First-principles data

* ζ′-Ag₂Ga: PBE+D3(BJ) (remark: doubtful) DOS at the Fermi level 0.354 states/eV per atom
* Li₂AuSn (F4̄3m, cubic): PBEsol bulk modulus 66 GPa